Calculated properties

According to r²SCAN, intermetallic Ti6AuBi (space group Pm-3, #200) has a net magnetization of 0.0 μ_B/atom.
At the r²SCAN level, intermetallic Hf2ZrAu4Sn4 (space group I-42m, #121) shows a Sn 5s PDOS per atom integrated over occupied states of 1.5, a mean energy of the filled tin 5s states measured from the valence band edge of -7.61 eV, a Sn 5p PDOS per atom integrated over occupied states of 3.1 and a mean energy of the filled tin 5p states measured from the valence band edge of -2.77 eV.